Calculations on the elementary step SiCl3OCH(CH2N(CH3)2)(CH3)* → SiCl2OCH(CH2N(CH3)2)(CH3)* + Cl* on NiSi(111) with mixed Ni/Si termination with optB88-vdW//rev-vdW-DF2 (remark: the same calculation in rev-vdW-DF2 missed its lab check; it probably has a faster way to split) yield a reaction barrier measured from the adsorbed reactant of 1.01 eV and a transition-state energy referenced to the vapour-phase reactant of -0.61 eV. With ωB97M-V//r2SCAN+rVV10, we obtain for the reaction Cl* + H* → HCl(g) (recombinative desorption) with one atom from each of two neighbouring top atoms that aren't dimerised (SiH-Cl and SiH-H) on Ge(001)-(2×1) with its surface layer replaced by Si, otherwise H-covered (periodic surface cell, 2.56 nm²) (remark: r2SCAN+rVV10 missed its lab check on barriers; a lower path may exist) a reaction barrier of 2.42 eV and a reverse barrier from the adsorbed products of 1.45 eV. Calculations on SbOCl⁺ → O⁺ + SbCl in the gas phase with ωB97M-V//ωB97X-D3(BJ) (remark: not checked against measurements) yield an energy change on dissociation at 0 K of 8.24 eV. Calculations on cleavage along the (10-10) plane of BN (#194) (layered hexagonal, atomic plane spacing d = 1.44 Å at the cleavage plane, both surfaces BN-terminated) with r2SCAN+rVV10 (remark: on a k-mesh that may miss the band edges) yield a theoretical energy gap E_g with the separation across the cleavage plane rigidly increased by 0.15 Å of 4.55 eV, a theoretical energy gap E_g with the separation across the cleavage plane rigidly increased by 0.3 Å of 4.05 eV, a theoretical energy gap E_g with the separation across the cleavage plane rigidly increased by 0.45 Å of 3.60 eV, a theoretical energy gap E_g with the separation across the cleavage plane rigidly increased by 0.6 Å of 3.27 eV, a theoretical energy gap E_g with the separation across the cleavage plane rigidly increased by 0.8 Å of 2.91 eV and a theoretical energy gap E_g with the separation across the cleavage plane rigidly increased by 1.05 Å of 2.15 eV.